First-principles data

Cd₃TeO₅ (Immm, no. 71) by r2SCAN+rVV10 => calculated density 6.98 g cm⁻³, energy above the convex hull of competing phases 328 meV atom⁻¹, cohesive energy of the solid 3.29 eV atom⁻¹, electronic density of states at the Fermi level N(EF) 0.06 per eV per atom